Within binary-encounter-Bethe (BEB) theory on Hartree-Fock orbitals with an ωB97M-V threshold, gaseous Hf(NMe2)(OMe) (name: (dimethylamido)(methoxo)hafnium) (remark: not checked against measurements; Hartree-Fock's electronic state may differ from DFT's) is found to have a total electron-impact ionization cross section at 50 eV of 16.6 Å², a total electron-impact ionization cross section at 70 eV of 17.3 Å², a total electron-impact ionization cross section at 100 eV of 16.7 Å², a total electron-impact ionization cross section at 200 eV of 13.2 Å², a total electron-impact ionization cross section at 500 eV of 7.75 Å² and a total electron-impact ionization cross section at 1000 eV of 4.70 Å².
gaseous SnH2Et (name: ethyldihydridotin) was studied in binary-encounter-Bethe (BEB) theory on Hartree-Fock orbitals with an ωB97M-V threshold (remark: not checked against measurements), where its total electron-impact ionization cross section at 50 eV equals 10.5 Å², its total electron-impact ionization cross section at 70 eV equals 10.6 Å², its total electron-impact ionization cross section at 100 eV equals 9.98 Å², its total electron-impact ionization cross section at 200 eV equals 7.50 Å², its total electron-impact ionization cross section at 500 eV equals 4.22 Å² and its total electron-impact ionization cross section at 1000 eV equals 2.52 Å².